DFT results

| crystal | space group | theory | remark | mean electron mass [electron masses] |
|---|---|---|---|---|
| Cs2K2GaI5 | C2 | SG4 | doubtful | 0.68 |